Calculated properties

Compound & Case & Method & Remark & Energy of segregation from the centre of the film (negative if favourable) [eV per Sr] \\
\hline
a free-standing (001) film of 6 cation layers cut from monoclinic (P21/c) Hf0.5Zr0.5O2 & Hf and Zr in alternate planes, 2×1 cell, bare, doped with 1 Sr for Hf and 1 O vacancy per 53 Å² cell, dopants in the outermost cation layer at the face with the lower vacuum level before doping & r²SCAN on r²SCAN+rVV10 geometries & the same calculation in r2SCAN+rVV10 missed its lab check; includes a lasting rearrangement of the host & -2.413 \\